DFT results

At the r²SCAN on r²SCAN+rVV10 geometries level, a surface Si atom (bonded to 3 O, and to O of the adsorbate; 3.5 Å below the adsorbate-free surface's top heavy atom) beside reacted HCHO (inserted into a surface Si-O bond) on amorphous SiO2 with 4.1 OH per nm² (coverage 0.69 per nm²) (remark: one small patch, and a learned potential made the glass; the surface is metastable, as it has a lower form; other products may be lower) shows a Bader effective charge of silicon in the ground state of 3.23 e and a Bader charge of Si with the core hole (hole charge included) of 3.49 e.

At the r²SCAN on r²SCAN+rVV10 geometries level, a surface Si atom (bonded to H and 2 Si, and to Al of the adsorbate; 0.2 Å above the adsorbate-free surface's top heavy atom) beside reacted AlMe2(OiPr) (inserted into a surface Si-Si bond) on (2×1)-reconstructed Si(100) surface with each dimer atom capped by one H (surface coverage 0.85 nm⁻²) (remark: other products may be lower) shows a Bader effective charge of silicon in the ground state of 0.26 e and a Bader charge of Si with the core hole (hole charge included) of -0.84 e.

At the r²SCAN on r²SCAN+rVV10 geometries level, a Si atom (in H4NSi; bonded to 2 H and N, and to N of the surface) of the adsorbed product of the step N-SiH2I* + NH3 → N-SiH2(NH2)* + HI (earlier: SiH2I2 binds at N-H and loses I as HI) on β-Si3N4(0001) surface with 6.0 NH2 and 6.0 NH groups per nm² (surface coverage 0.67 nm⁻²) (remark: the product may have lower forms) shows a Bader effective charge of silicon in the ground state of 2.88 e, a Bader charge of Si with the core hole (hole charge included) of 2.47 e and a screening electrons gained by the adsorbate with the core hole (Bader count, which overstates charge transfer) of 0.35.